Simulation summary

According to r2SCAN ΔSCF on HSE06 geometries, a Si atom (bonded to 1 N at 1.78 Å and 3 C at 1.86 to 1.91 Å; 4.7 Å from the defect's centre; 2.2 Å into the 4H-SiC from the interface) at interstitial H (charge -1; 6.8 Å into the 4H-SiC from the interface) in a stack of model of the nitrided SiO2–4H-SiC(11-20) interface (remark: atoms' shifts narrowly missed their lab check; one small model of the interface; the frozen core made Si's shifts 12% too large in test molecules) has a change in the same atom's Si 2p binding energy on introducing the defect of -0.40 eV.
At the HSE06 on r2SCAN geometries level, an In atom (bonded to 5 O; 2.69 Å from the defect) at an O vacancy holding two H (charge +2; as one H on metal and a hydroxyl; the missing O was bonded to 4 In; nearest metals In at 2.1 Å, In at 2.2 Å, In at 2.5 Å, In at 2.6 Å and Ga at 3.6 Å) in non-crystalline In-Ga oxide of metal composition In:Ga = 2:1 (remark: such values missed their lab check, which had only other elements; a learned potential made the glass) shows a ¹¹⁵In NQCC (C_Q) of -175 MHz.
At the PBEsol on r2SCAN geometries level, Ir incorporated on the Si sublattice (Ir_Si) in ZrSi2 (space group Cmcm) (most stable of the symmetry-inequivalent sites) (remark: not checked against measurements) shows an Ir impurity formation energy, referenced to bulk Ir and bulk Si of 0.02 eV.
According to r2SCAN on r2SCAN+rVV10 geometries, the reaction Hf-O + H2 → Hf-H + H-O of one molecule with one Hf-O bond in vitreous La2Hf2O7 (single site picked for low TS energy, d(Hf–O) = 1.98 Å, attacked Hf coordination 6 O, leaving O coordination 1 Hf + 2 La, angles to the bond at that O = 106°, 128°) (remark: barely checked against measurements; a learned potential made the glass; other bonds change too; probably about 0.2 eV too low, to judge by coupled cluster on molecules; the search is unsure in glasses with a metal; the attacked bond doesn't fully break) has a barrier to reaction from the molecule's energetically most favourable state beside the bond of 0.69 eV.
At the RPBE on r2SCAN geometries level, bismuth interstitial in amorphous Zr41Si11N48 (largest-void insertion with ionic relaxation, mean of the per-site values) (remark: not checked against measurements; a learned potential made the glass) shows a solution energy relative to bulk Bi of 1.76 eV.
At the rev-vdW-DF2 level, an ordered monolayer of the phosphonic acid C7H9O3P (R-PO(OH)2 → RPO3H* + ½ H2, R = benzyl) on clean NiAl(110) surface (3.46 molecules per square nanometre, with 2 in the computational cell) (remark: not checked against measurements) shows a reaction energy per molecule relative to the uncoated surface and gas-phase molecules (negative = favorable) of -2.70 eV, a ΔE_rxn per unit area (vs uncoated surface + gas, negative if exothermic) of -9.4 eV/nm² and a bare-substrate work function of 4.91 eV.
At the PBEsol on rescaled r2SCAN geometries level, a substrate-free layer, 0.63 nm thick, parallel to the (10-11) plane of Re (space group P63/mmc) (6-atomic-layer slab, Re termination on both sides, each cut 0.35 Å above the adjacent layer, 300 K, current ∥ [1-210]) (remark: not checked against measurements) shows a G_ball/W (ΔE_F = -0.2 eV) of 10.5 G₀/nm, a G_ball/W (ΔE_F = -0.1 eV) of 11.1 G₀/nm, a G_ball/W (ΔE_F = +0.1 eV) of 11.5 G₀/nm and a G_ball/W (ΔE_F = +0.2 eV) of 12.2 G₀/nm.
According to HSE06 (relaxed in HSE06), O interstitial in amorphous InGaZnO4 (cooling rate 270 K/ps) (at a site where it rests at charge 0 as a peroxide ion, with O bonded to Ga at 1.84 Å, Zn at 2.01 Å, and O bonded to In at 2.13 Å) (remark: a learned potential made the glass; not checked against measurements, and a related check on crystals missed; one site in one model; a lower form of another sort isn't counted) has an effective two-electron correlation energy (U_eff) of -0.69 eV.
According to r2SCAN on HSE06 geometries, Ti on Hf's site next to interstitial Li in monoclinic HfO2 (space group P21/c) (charge 0, spin 1/2, about C1 symmetry, nucleus: O with 2 Hf at 2.04 to 2.12 Å, 1 Li at 2.10 Å and 1 Ti at 2.12 Å, 2.12 Å from the atom with the most spin) has an electric quadrupole interaction constant eQV_zz/h of O-17 of -1.28 MHz and a N↑ − N↓ in the atom's Voronoi cell of 0.016 electrons.
According to HSE06, a defect pair of Mg incorporated on the Si sublattice and antisite Si on the C sublattice (Mg_Si–Si_C) in 4H-SiC (carbon and silicon sites both quasi-cubic, net magnetic moments of 2 and 1 μB for charge states +2 and +1 respectively, charge state +1 in a metastable configuration) (remark: one charge is never the lowest (negative U); it has rearranged away from the named sites; such barriers missed their lab check, and real ones can be far lower) has an electron capture barrier from Marcus theory (initial charge state +2) of 0.43 eV, a classical activation energy for hole capture at charge +1, from the CC diagram of 1.81 eV and a Marcus activation energy for hole capture by the defect in charge state +1 of 1.89 eV.
According to r2SCAN+rVV10//rev-vdW-DF2, Co(CH2CHCH2)(CO)3(ads) → Co(CH2CHCH2)(CO)2(ads) + CO(ads) on the Si-terminated (111) surface of CoSi2 at a CH3 precoverage of 5.4 nm⁻² (cell cross-section 1.49 nm^2) (remark: the same calculation in rev-vdW-DF2 missed its lab check on clean surfaces' barriers; the surface itself rearranges; any barrier to entering the layer is left out; only an estimate, as no saddle converged) has a saddle-point energy with respect to the gaseous reactant of -0.79 eV.
At the HSE06 level, C incorporated on the O sublattice (C_O) in wurtzite ZnO (+3 charge state, spin 1/2, C relaxed to an interstitial-like position next to its vacated site) shows a d(C–O) for the nearest O atom among the neighbours of C and of its original site of 1.21 angstrom, a d(C–Zn) for the nearest Zn atom among the neighbours of C and of its original site of 2.03 angstrom, a carbon–zinc separation (2nd closest Zn atom neighbouring C or its initial position) of 2.26 angstrom, a C–Zn distance for the 3rd nearest Zn atom among the neighbors of C and of its initial site of 2.89 angstrom and a C–Zn distance (4th nearest Zn among the neighbors of C and of its original site) of 3.74 angstrom.